r2SCAN predicts that hexagonal TaAu2 in P6/mmm has a net magnetization of 0.00 μB/atom.
r2SCAN predicts that orthorhombic La2Fe3Si4 in Cmcm has a net magnetization of 0.00 μB/atom.
r2SCAN+rVV10 predicts that YNiTiS5 in Pbam has a mean atomic volume of 19.0 Å³ per atom.
r2SCAN predicts that AlTa3N6 in Pnma has a computed energy band gap of 1.85 eV.
r2SCAN gives MoMnIr6 in P-6m2 a ρ_calc of 19.08 g/cc, a decomposition energy (negative if stable) of 10 meV per atom, a crystal binding energy relative to isolated atoms of 6.75 eV per atom and a Fermi-level density of states of 0.61 per eV per atom.
r2SCAN+U predicts that CoFeIn2GaO7 in P63mc has a shear modulus of 66 GPa and an elastic modulus of 176 GPa.
derived from the RPA on the volume (on r2SCAN's orbitals) gives tetragonal AlPO4 in I-4 a ρ_RPA of 2.19 g/cc. Experiment gives AlPO4 (berlinite, P3121) a density of 2.62 g/cm³ (298 K).
r2SCAN predicts that InTaN in Pmc21 has an E_f of -0.86 eV per atom.